DFT results

NaAgS (F-43m)
functional: hybrid DFT (HSE06)
energy of formation: -0.6 eV/atom

trigonal Zn2Pb2S3Se (P3m1, #156)
functional: WC
energy of formation: -0.5 eV/atom

CO2 (Pa-3)
functional: rVV10
energy of formation: -1.4 eV/atom

tetragonal Al5As2Sb3 (I-4m2, #119)
functional: DFT (LDA)
remark: doubtful: it includes the strain energy of another functional's geometry
energy of formation: -0.2 eV/atom

hexagonal AlMo2NbC2 (P63/mmc, #194)
functional: DFT (PBEsol)
energy of formation: -0.4 eV/atom

NbWV2Si4 (Pmm2)
functional: BEEF-vdW
remark: doubtful: it includes the strain energy of another functional's geometry
energy of formation: -0.2 eV/atom

cubic AgPt4Y (F-43m, #216)
functional: hybrid DFT (HSE06)
remark: doubtful: it includes the strain energy of another functional's geometry
energy of formation: -0.8 eV/atom

rhombohedral AgLi4Br5 (R3m, #160)
functional: DFT (LDA)
energy of formation: -1.5 eV/atom